With r2SCAN+rVV10, we obtain for the cubic NdB6 (111)/cubic LaSe (100) interface a work of separation W_sep of 1.18 J/m², a minimum distance across the interface d_min of 2.64 angstrom and a contact potential of 1.74 eV.
Calculations on P63mc CdS(11-20) on I222 Ag2BaSnS4(001) with r2SCAN+rVV10 yield a work of separation W_sep of 0.733 J/m², a minimum distance across the interface d_min of 2.58 angstrom and an interfacial dipole of 0.200 eV.
Calculations on the c-BN (110)/tetragonal XeF2 (101) interface with r2SCAN+rVV10 yield a work of separation W_sep of 1.80 J/m², a minimum distance across the interface d_min of 1.34 angstrom and an interfacial dipole of -0.828 eV.
With r2SCAN+rVV10, we obtain for the cubic CdTe (110)/cubic ZrO2 (110) interface a work of separation W_sep of 0.654 J/m², a minimum distance across the interface d_min of 2.10 angstrom and an interfacial dipole of 1.41 eV.
Calculations on the monoclinic ZrSe3 (001)/tetragonal SnO2 (100) interface with r2SCAN+rVV10 yield a work of separation W_sep of 0.264 J/m², a minimum distance across the interface d_min of 3.16 angstrom and an interfacial dipole of -0.521 eV.
With r2SCAN+rVV10, we obtain for the tetragonal MoO2 (001)/fcc Cu (100) interface a work of separation W_sep of 1.79 J/m², a minimum distance across the interface d_min of 1.97 angstrom and a contact potential of -0.0465 eV.
Calculations on the tetragonal Sn (110)/cubic Ni3Ge (110) interface, fit 3 with r2SCAN+rVV10 yield a work of separation W_sep of 3.41 J/m², a minimum distance across the interface d_min of 2.53 angstrom and a contact potential of 0.107 eV.
With r2SCAN+rVV10, we obtain for the cubic Ca (110)/α-CdP2 (100) interface (remark: this method failed a lab check: work of separation) a work of separation W_sep of 1.59 J/m².
With r2SCAN+rVV10, we obtain for the cubic RuSi (110)/orthorhombic ScAlN2 (110) [wurtzite (10-10)] interface, fit 2 a work of separation W_sep of 2.85 J/m², a minimum distance across the interface d_min of 1.75 angstrom and an interfacial dipole of 2.38 eV.
With r2SCAN+rVV10, we obtain for F-43m HoAuSn(110) on F-43m GaAs(110) a work of separation W_sep of 1.31 J/m², a minimum distance across the interface d_min of 2.56 angstrom and an interfacial dipole of -0.769 eV.
Calculations on the TaN (10-10) [P-6m2]/1T-PtTe2 (0001) interface with r2SCAN+rVV10 yield a work of separation W_sep of 0.482 J/m², a minimum distance across the interface d_min of 3.07 angstrom and a contact potential of 0.958 eV.
With r2SCAN+rVV10, we obtain for the Heusler Co2MnGe (110)/orthorhombic LaInO3 (100) interface (remark: this method failed a lab check: work of separation) a work of separation W_sep of 1.67 J/m².
With r2SCAN+rVV10, we obtain for the C49 ZrSi2 (001)/B2 TiTc (110) interface a work of separation W_sep of 3.97 J/m², a minimum distance across the interface d_min of 2.35 angstrom and a contact potential of -0.168 eV.
With r2SCAN+rVV10, we obtain for the cubic Lu2Ti2O7 (110)/cubic Cs2SnCl6 (110) interface a work of separation W_sep of 0.529 J/m², a minimum distance across the interface d_min of 2.82 angstrom and an interfacial dipole of 0.144 eV.
With r2SCAN+rVV10, we obtain for the cubic CdTe (110)/fluorite CaF2 (110) interface, fit 2 a work of separation W_sep of 0.247 J/m², a minimum distance across the interface d_min of 2.23 angstrom and an interfacial dipole of 0.826 eV.
With r2SCAN+rVV10, we obtain for the rock-salt GdSb (100)/trigonal SrMg2N2 (0001) interface (remark: this method failed a lab check: work of separation) a work of separation W_sep of 0.956 J/m².
With r2SCAN+rVV10, we obtain for the rhombohedral NaLuS2 (10-11)/rhombohedral NaHF2 (01-12) interface, fit 2 a work of separation W_sep of 0.433 J/m², a minimum distance across the interface d_min of 2.20 angstrom and an interfacial dipole of 0.789 eV.
With r2SCAN+rVV10, we obtain for F-43m ScPdSb(110) on Pnnm FeSe2(001) a work of separation W_sep of 1.50 J/m², a minimum distance across the interface d_min of 2.51 angstrom and an interfacial dipole of -0.701 eV.
Calculations on Pm-3m SrZrO3(100) on P42/mnm MgF2(100) with r2SCAN+rVV10 yield a work of separation W_sep of 1.01 J/m², a minimum distance across the interface d_min of 2.02 angstrom and an interfacial dipole of -2.41 eV.
With r2SCAN+rVV10, we obtain for the rock-salt LaBi (100)/hexagonal NbB2 (10-11) interface a work of separation W_sep of 1.47 J/m², a minimum distance across the interface d_min of 2.65 angstrom and a contact potential of -0.686 eV.
With r2SCAN+rVV10, we obtain for P-4m2 HgCdTe2(112) [zincblende (110)] on Pnma Rb2ZnCl4(010) a work of separation W_sep of 0.250 J/m², a minimum distance across the interface d_min of 2.65 angstrom and an interfacial dipole of -0.00805 eV.
With r2SCAN+rVV10, we obtain for the cubic Mo3Ge (100)/cubic Mo3Si (100) interface a work of separation W_sep of 6.23 J/m², a minimum distance across the interface d_min of 2.42 angstrom and a contact potential of -0.645 eV.
Calculations on the hexagonal BeO (11-20)/cubic RbBr (110) interface with r2SCAN+rVV10 yield a work of separation W_sep of 0.363 J/m², a minimum distance across the interface d_min of 2.49 angstrom and an interfacial dipole of 0.816 eV.
With r2SCAN+rVV10, we obtain for the cubic YB6 (111)/fcc Au (111) interface a work of separation W_sep of 2.08 J/m², a minimum distance across the interface d_min of 2.32 angstrom and a contact potential of -0.970 eV.
Calculations on the orthorhombic GeS (100)/orthorhombic FeSe2 (001) interface with r2SCAN+rVV10 yield a work of separation W_sep of 0.450 J/m², a minimum distance across the interface d_min of 2.69 angstrom and an interfacial dipole of -0.348 eV.
Calculations on the fcc Ag (110)/cubic AgCl (110) interface, fit 4 with r2SCAN+rVV10 (remark: this method failed a lab check: work of separation) yield a work of separation W_sep of 1.48 J/m².
Calculations on the hexagonal K3Sb (0001)/hexagonal Al5C3N (0001) interface with r2SCAN+rVV10 yield a work of separation W_sep of 0.272 J/m², a minimum distance across the interface d_min of 3.42 angstrom and an interfacial dipole of -0.452 eV.
Calculations on Fm-3m TaC(100) on F-43m GaAs(110) with r2SCAN+rVV10 (remark: this method failed a lab check: work of separation) yield a work of separation W_sep of 0.918 J/m².
Calculations on the orthorhombic Sc2S3 (111)/cubic BaS (100) interface with r2SCAN+rVV10 yield a work of separation W_sep of 0.475 J/m², a minimum distance across the interface d_min of 2.50 angstrom and an interfacial dipole of 1.67 eV.
Calculations on the monoclinic YTaO4 (001)/rhombohedral CaCN2 (01-12) interface with r2SCAN+rVV10 yield a work of separation W_sep of 0.864 J/m², a minimum distance across the interface d_min of 2.30 angstrom and an interfacial dipole of 0.714 eV.
Calculations on Pnma NiGe(001) on Im-3m W(110) with r2SCAN+rVV10 yield a work of separation W_sep of 3.76 J/m², a minimum distance across the interface d_min of 2.49 angstrom and a contact potential of -0.384 eV.
Calculations on the C15 HfMo2 (111)/cubic ZrMo2 (111) interface with r2SCAN+rVV10 yield a work of separation W_sep of 6.62 J/m², a minimum distance across the interface d_min of 2.65 angstrom and a contact potential of -1.07 eV.